Simulation summary

porous organosilicate glass (SiCOH) with a CH3:Si ratio of 2:3 (Si27C18O45H54 model), one N2 molecule / transition-state theory on PBE0-D3(BJ) on r2SCAN+rVV10 geometries (remark: not checked against measurements; the glass is a bond-switching model; may be far too high, as there is hardly a barrier; uncertain by an order of magnitude or more; a real film may be far more permeable; in some cells a lower path may be missing, or the top is approximate, as no saddle converged, or what the saddle joins is unconfirmed) / log10 of the permeability in mol/(m s Pa) (dilute gas, 25 °C, median over 5 cells): -11.2 / log10 of the permeability in mol/(m s Pa) (dilute gas, 200 °C, median over 5 cells): -11.8 / log10 of the permeability in mol/(m s Pa) (dilute gas, 400 °C, median over 5 cells): -12.0
amorphous 4:2:3 indium-gallium-zinc oxide, O atom (bonded to 2 In and 1 Ga; 3.51 Å from the defect) at an O vacancy (charge 0; the missing O was bonded to 2 In and 1 Ga; nearest metals Ga at 1.6 Å, In at 1.8 Å, In at 1.9 Å, In at 3.1 Å and Ga at 3.3 Å) / LAK on r2SCAN geometries (remark: such values missed their lab check; a learned potential made the glass) / quadrupole coupling C_Q of ¹⁷O: 4.61 MHz
*Ti(C2H5)I3 → *TiI3 + *C2H5 on the Al-terminated (110) facet of Al3Ti / harmonic transition-state theory on r2SCAN+rVV10//rev-vdW-DF2 (remark: the same calculation in rev-vdW-DF2 missed its lab check on barriers; may include the slab's own magnetism; the saddle has no imaginary mode on a rigid slab) / log10 of the forward rate constant in s⁻¹ (200 °C): 10.0 / log10 of the forward rate constant in s⁻¹ (300 °C): 10.6 / log10 of the forward rate constant in s⁻¹ (400 °C): 11.0
the reaction SiC* → C* + Si* on Al-terminated θ-CuAl2(001) / r2SCAN+rVV10//rev-vdW-DF2 (remark: the same calculation in rev-vdW-DF2 missed its lab check; the saddle has no imaginary mode on a rigid slab) / activation barrier from the adsorbed reactant: 0.60 eV